Simulation summary

Crystal & Space group & Case & Functional & Ionization energy [eV] \\
\hline
Sr2Ca2P2O(101) surface & I4/mmm & CaO-terminated, with Sr beneath, from the bulk band edges & r2SCAN & 2.57 \\